1. B2 WMo: PBEsol+SOC temperature coefficient of resistance (TCR) at room temperature 0.38 % per K, 77 K resistivity 0.77 micro-ohm cm, 8 nm wire resistivity at room temperature along the best of three axes 16 micro-ohm cm, current-weighted average electron MFP ⟨ℓ⟩ at room temperature 14 nm, transport relaxation time τ_tr (Drude model, 300 K) 14 fs, carrier thermal conductivity at room temperature according to the Wiedemann–Franz law 110 W/m·K
2. BaRh3Ga2 (space group #191): r²SCAN temperature coefficient of resistance (TCR) at room temperature 0.35 % per K, 77 K resistivity 2.5 micro-ohm cm, 8 nm wire resistivity at room temperature along the best of three axes 9.2 micro-ohm cm, current-weighted average electron MFP ⟨ℓ⟩ at room temperature 10 nm, transport relaxation time τ_tr (Drude model, 300 K) 14 fs, carrier thermal conductivity at room temperature according to the Wiedemann–Franz law 57 W/m·K
3. ScAg2In (space group Fm-3m): r²SCAN temperature coefficient of resistance (TCR) at room temperature 0.35 % per K, 77 K resistivity 4.1 micro-ohm cm, 8 nm wire resistivity at room temperature along the best of three axes 34 micro-ohm cm, current-weighted average electron MFP ⟨ℓ⟩ at room temperature 8.2 nm, transport relaxation time τ_tr (Drude model, 300 K) 11 fs, carrier thermal conductivity at room temperature according to the Wiedemann–Franz law 36 W/m·K
4. 1T-zirconium(IV) telluride: PBEsol+SOC temperature coefficient of resistance (TCR) at room temperature 0.35 % per K, 77 K resistivity 11 micro-ohm cm, current-weighted average electron MFP ⟨ℓ⟩ at room temperature 5.8 nm, transport relaxation time τ_tr (Drude model, 300 K) 9.5 fs, carrier thermal conductivity at room temperature according to the Wiedemann–Franz law 13 W/m·K, unscreened plasma frequency 3.0 eV
5. epsilon-Fe2N-type tungsten hemicarbide: PBEsol+SOC temperature coefficient of resistance (TCR) at room temperature 0.38 % per K, 77 K resistivity 8.4 micro-ohm cm, 8 nm wire resistivity at room temperature along the best of three axes 59 micro-ohm cm, current-weighted average electron MFP ⟨ℓ⟩ at room temperature 2.4 nm, transport relaxation time τ_tr (Drude model, 300 K) 4.9 fs, carrier thermal conductivity at room temperature according to the Wiedemann–Franz law 15 W/m·K
6. TiMo4 (space group #166): r²SCAN temperature coefficient of resistance (TCR) at room temperature 0.39 % per K, 77 K resistivity 0.79 micro-ohm cm, 8 nm wire resistivity at room temperature along the best of three axes 17 micro-ohm cm, current-weighted average electron MFP ⟨ℓ⟩ at room temperature 15 nm, transport relaxation time τ_tr (Drude model, 300 K) 20 fs, carrier thermal conductivity at room temperature according to the Wiedemann–Franz law 97 W/m·K
7. LaPd2Si2 (space group I4/mmm): r²SCAN temperature coefficient of resistance (TCR) at room temperature 0.36 % per K, 77 K resistivity 3.0 micro-ohm cm, 8 nm wire resistivity at room temperature along the best of three axes 18 micro-ohm cm, current-weighted average electron MFP ⟨ℓ⟩ at room temperature 7.6 nm, transport relaxation time τ_tr (Drude model, 300 K) 10 fs, carrier thermal conductivity at room temperature according to the Wiedemann–Franz law 42 W/m·K
8. YRu2P2 (space group I4/mmm): r²SCAN temperature coefficient of resistance (TCR) at room temperature 0.39 % per K, 77 K resistivity 2.6 micro-ohm cm, 8 nm wire resistivity at room temperature along the best of three axes 23 micro-ohm cm, current-weighted average electron MFP ⟨ℓ⟩ at room temperature 8.7 nm, transport relaxation time τ_tr (Drude model, 300 K) 12 fs, carrier thermal conductivity at room temperature according to the Wiedemann–Franz law 35 W/m·K
9. RhSn (space group P213): r²SCAN temperature coefficient of resistance (TCR) at room temperature 0.35 % per K, 77 K resistivity 8.3 micro-ohm cm, 8 nm wire resistivity at room temperature along the best of three axes 110 micro-ohm cm, current-weighted average electron MFP ⟨ℓ⟩ at room temperature 11 nm, transport relaxation time τ_tr (Drude model, 300 K) 28 fs, carrier thermal conductivity at room temperature according to the Wiedemann–Franz law 15 W/m·K
10. ThCu2 (space group P6/mmm): r²SCAN temperature coefficient of resistance (TCR) at room temperature 0.34 % per K, 77 K resistivity 5.2 micro-ohm cm, 8 nm wire resistivity at room temperature along the best of three axes 32 micro-ohm cm, current-weighted average electron MFP ⟨ℓ⟩ at room temperature 5.8 nm, transport relaxation time τ_tr (Drude model, 300 K) 8.7 fs, carrier thermal conductivity at room temperature according to the Wiedemann–Franz law 30 W/m·K
11. WRh3 (space group P63/mmc): r²SCAN temperature coefficient of resistance (TCR) at room temperature 0.37 % per K, 77 K resistivity 2.7 micro-ohm cm, 8 nm wire resistivity at room temperature along the best of three axes 25 micro-ohm cm, current-weighted average electron MFP ⟨ℓ⟩ at room temperature 6.5 nm, transport relaxation time τ_tr (Drude model, 300 K) 11 fs, carrier thermal conductivity at room temperature according to the Wiedemann–Franz law 34 W/m·K
12. Rh3Te8 (space group #148): r²SCAN temperature coefficient of resistance (TCR) at room temperature 0.35 % per K, 77 K resistivity 11 micro-ohm cm, 8 nm wire resistivity at room temperature along the best of three axes 76 micro-ohm cm, current-weighted average electron MFP ⟨ℓ⟩ at room temperature 9.7 nm, transport relaxation time τ_tr (Drude model, 300 K) 15 fs, carrier thermal conductivity at room temperature according to the Wiedemann–Franz law 12 W/m·K